Simulation summary

[DD-r²SCAN + one-dimensional multiphonon theory with HSE06 coupling] monoclinic HfO2 in P21/c, Pb on Hf's site, net spin 1 μB at charge -1 and 0 μB at charge -2 (remark: one charge is never the lowest (negative U); such values missed their lab check badly, and real capture can be far faster): electron capture cross-section σn at 300 K via direct multiphonon emission, defect charge q = -1 before capture = 2.8e-24 cm²
[HISS + one-dimensional multiphonon theory with HSE06 coupling] beta-Si3N4 in P63/m, Ge on N's site, on the N site with 3 Si neighbours at a mean 1.74 Å, net spin 1 μB at charge 0 and 0 μB at charge -1, in a metastable form at charge 0 (remark: one charge is never the lowest (negative U); it has rearranged away from the named sites; one vibration describes it poorly; from an extrapolated curve; other routes probably dominate; such values missed their lab check badly, and real capture can be far faster): direct MPE hole capture cross section at 300 K (initial charge -1) = 2.1e-22 cm²
[HISS + one-dimensional multiphonon theory with HSE06 coupling] GaN, point defect W_i, spin magnetic moments of 1 and 2 μB in charge states +3 and +2, respectively, metastable in charge state +3 (remark: the carrier changes its orbital on the way; from an extrapolated curve; the repulsion is overstated; depends on where the coupling is taken; such values missed their lab check badly, and real capture can be far faster): direct MPE hole capture cross section at 300 K (initial charge +2) = 5.1e-23 cm²
[r²SCAN + one-dimensional multiphonon theory with HSE06 coupling] 4H-SiC in P6_3mc, point defect S_Si, Si k-site, spin moment 0 μB at q = 0, 1 μB at q = -1, not the ground-state structure at q = 0 but a metastable one (remark: from an extrapolated curve; such values missed their lab check badly, and real capture can be far faster): electron capture cross-section σn at 300 K via direct multiphonon emission, defect charge q = 0 before capture = 1.1e-14 cm²